Compound & Case & Theory & Remark & Stable charge state at the a-In2O3 VBM [e] & Stable charge state at the CBM of amorphous In2O3 [e] \\
\hline
single oxygen vacancy with an added NH unit near the amorphous HfO2/amorphous In2O3 heterointerface & d_int = 1.3 Å (in a-In2O3, from interface #1) & r²SCAN & one site in one model; shallow levels aren't counted; the passivant doesn't stay bonded at the defect; the defect moves or rebonds away from this site; includes a wider rearrangement of the stack; a more oxidized form may be more stable; its depth differs with its charge & 6 & 5 \\